* glassy InGaZnO4, O atom (neighbours Ga at 2.04 Å (which has 5 O), In at 2.08 Å (5 O), In at 2.09 Å (5 O), Zn at 2.26 Å (5 O); 2.48 Å from the defect) at interstitial H (charge -1; as H on metal; nearest metals Zn at 1.6 Å, Ga at 1.8 Å, Ga at 2.7 Å, In at 3.1 Å and Ga at 3.3 Å): LAK ΔSCF on r²SCAN geometries (remark: not checked against measurements; a learned potential made the glass; usually not the lowest form at this charge; without the cell's charged background, about 0.2 eV higher per unit of positive charge) O 1s core-level shift (CLS) from the mean O binding energy in the pristine film -0.41 eV
* α-cristobalite SiO2(101) with 4.9 single silanols per nm², O atom (in a molecule with no bond to the surface; bonded to H and C; accepting an H bond from O, donating an H bond to O) of intact adsorbed acetylacetone (enol), coverage 0.61 per nm²: PBEsol ΔSCF on r²SCAN+rVV10 geometries (remark: not checked against measurements) core-level O 1s binding-energy shift (relative to O bonded to H and C in gaseous Hacac) 0.51 eV